With rev-vdW-DF2, we obtain for PdSO (R3m, No. 160) a cell volume per atom of 16.3 Å^3/atom. With PBEsol+D3(BJ), we obtain for Na2HCl (R-3m) a cell volume per atom of 17.3 Å^3/atom. Calculations on Zn2SnSiO6 (R3, No. 146) with PET-MAD-S 1.6 (machine-learned potential) yield a cell volume per atom of 9.8 Å^3/atom. Calculations on Ga4TeSe3 (P3m1, No. 156) (+1.2% [11-20] uniaxial strain) with PBE+D3(BJ) yield a cell volume per atom of 26.1 Å^3/atom.